Task: estimate the r²SCAN result for TiGa2Ge [I4/mmm].
Answer: B0 110 GPa

Task: estimate the r²SCAN+rVV10 result for a Sc₁₄Cs₄S₂₁(001) slab [C2/m, no. 12].
Answer: surface energy per unit area 0.33 J/m2